Computed values

At the SCAN+rVV10 level, Br2Cl4GaGeRb (C2, #5) (remark: doubtful: the cell and its end members may not have kept one structure) shows an energy of mixing ΔE_mix (reference states: RbGaGeBr6 and RbGaGeCl6, both in space group P312) of -3.852 meV/atom.